Calculated properties

compound	case	theory	remark	shortest oxygen–carbon distance, from the molecule to an inhibitor [Å]	vertical distance of the precursor's Mo above the undisturbed layer's highest heavy atom [Å]	Bader charge of the adsorbate [e]
non-crystalline SiO2 with 4.1 surface OH groups per square nanometer	Mo(CO)6 adsorbed on a full inhibitor layer of acetic acid (bound by AcOH + OH* → C2H3O2* + H2O; 3.4 per nm²), 1.45 nm² periodic slab model	r²SCAN+rVV10	one patch of a glass that a learned potential made; the slab has a lower form	2.81	0.3	-0.01